DFT results

Compound; Symmetry; Case; Method; Remark; Result
hydroxylated monoclinic HfO2(-111), with 2.3 terminal OH and 2.3 bridging OH per nm²; -; band of the symmetric C-H stretch of CH3 bonded to O (3 modes per cell) at the reacting site after the step O-H* + Hf(OMe)4 → O-Hf(OMe)3* + MeOH, 1.3 nm² cell; rev-vdW-DF2; "not checked against measurements; the product may have lower forms"; IR intensity per cell from the dynamic dipole normal to the surface 120 km/mol
amorphous InGaZnO4 (cooled at 3 K/ps); -; "Ga atom (bonded to 4 O; 2.64 Å from the defect) at an O vacancy (charge +2; the missing O was bonded to 1 In, 1 Ga and 2 Zn; nearest metals Zn at 2.1 Å, In at 2.2 Å, Zn at 2.3 Å, Ga at 2.6 Å and Ga at 3.6 Å)"; LAK on r2SCAN geometries; "such values missed their lab check; a learned potential made the glass; includes a lasting rearrangement of the glass; the sign means little, as η is near 1"; C_Q(⁷¹Ga) 20.6 MHz
[In(H₂O)₆]³⁺(aq) + S₂O₃²⁻(aq) ⇌ [In(S₂O₃)(H₂O)₅]⁺(aq) + H₂O; -; ligand, in any protonation state: thiosulfate; ωB97M-V/C-PCM//B3LYP-D4 with no outer waters; the same calculation in ωB97M-V/SMD missed its lab check; decadic logarithm of the complexation constant at 25 °C 26.5
bixbyite In₂O₃; Ia3̄, no. 206; Co at the In position, charge 0, spin 2, on the In site with 6 O at a mean 2.18 Å, about S6 symmetry, nucleus: In with 6 O at 2.17 to 2.19 Å, 5.07 Å from the atom with the most spin, mean of 6 alike; DD-PBE0 on HSE06 geometries; -; "C_Q(¹¹⁵In) 153 MHz; net spin within the atom's Voronoi cell 0.000 electrons"
a-Al₂O₃ with a surface OH coverage of 7.2 per nm²; -; "reaction [C2H3O2]* + Mo(CO)6 → [C2H3O2]Mo(CO)5* + CO at a full inhibitor layer of acetic acid (bound by AcOH + OH* → C2H3O2* + H2O; 5.4 per nm²), less one molecule per cell,, at a gas pressure of 10 Pa, in a 1.11 nm² simulation cell"; transition-state theory on ωB97M-V//r2SCAN+rVV10; "not checked against measurements; one patch of a glass that a learned potential made; the reference layer relaxed to a lower form; the slab has a lower form; with estimated vibrations"; "E_a(from adsorbed state, 250 °C) in the Arrhenius rate law 1.30 eV; log10 of the surface reaction rate constant relative to the adsorbed state, k in s⁻¹, T = 250 °C -0.3; log10 k_r (reverse reaction, k_r in s⁻¹) at 250 °C 7.5; log10 of the reaction probability per impingement at T = 250 °C -10.2"
LuPt; Pnma, no. 62; r²SCAN geometry, b < c < a setting; PBEsol + Boltzmann transport with a constant relaxation time; "the same calculation in r2SCAN missed its lab check on Hall coefficients for a constant mean free path; a component's sign depends on the scattering that is assumed"; "weak-field ordinary Hall coefficient at 295 K with the magnetic field along the a axis 0.653 ×10⁻¹⁰ m³/C; ordinary R_H at 295 K (H ∥ b, low-field limit, negative if electron-like) 1.31 ×10⁻¹⁰ m³/C; low-field ordinary Hall coefficient R_H at 295 K for B ∥ c 1.65 ×10⁻¹⁰ m³/C; ordinary ⟨R_H⟩ (295 K, B → 0, orientation average) 1.20 ×10⁻¹⁰ m³/C"
2×1 reconstruction of the clean Ge(001) surface; -; "reaction Si2H6(g) → Si2H5* + H* (dissociative adsorption; Si2H5 goes to the Sn atom and H to the Ge atom) at neighbouring atoms of two dimers in one row (bare Ge and bare Sn), A = 2.56 nm² per surface cell"; transition-state theory on rev-vdW-DF2//r2SCAN+rVV10; r2SCAN+rVV10 missed its lab check on barriers; "log10(rate/s⁻¹) per free site from the gas at 1 Torr, 300 °C -1.4; log10(rate/s⁻¹) per free site from the gas at 1 Torr, 400 °C -1.0; log10(rate/s⁻¹) per free site from the gas at 1 Torr, 500 °C -0.7; log10[k(300 °C)/s⁻¹], starting from the adsorbed state 6.2; log10[k(400 °C)/s⁻¹], starting from the adsorbed state 7.0; log10[k(500 °C)/s⁻¹], starting from the adsorbed state 7.6"
fluorinated anatase TiO2(001), with 4.7 terminal F per nm²; -; etch step HCl(g) → Cl (on 1 Ti) + H (on 1 O) (HCl splitting its H-Cl bond, starting over Ti and O), surface area of 1.28 nm² per cell; transition-state theory on HSE06-D3(BJ)//r2SCAN+rVV10; not checked against measurements; "log10(rate/s⁻¹) per free site, from the gas at 1 Torr and 25 °C 3.0; log10(rate/s⁻¹) per free site, from the gas at 1 Torr and 250 °C 3.0; log10(rate/s⁻¹) per free site, from the gas at 1 Torr and 600 °C 3.2; log10 of the kinetic constant in s⁻¹ for the adsorbed molecule passing over the barrier at 25 °C 10.4"